Computed values

Nb8Pt [I4/mmm] was studied in DFT (r2SCAN), where its plasma frequency equals 5.17 eV, its √⟨v_F²⟩ equals 4.74 ×10⁵ m/s, its figure of merit ρ0λ equals 9.58 ×10⁻¹⁶ Ω m², its lowest free-carrier plasma energy equals 4.76 eV, its maximum plasma energy ħω_p equals 5.90 eV and its ρλ along the most favorable axis equals 7.33 ×10⁻¹⁶ Ω m².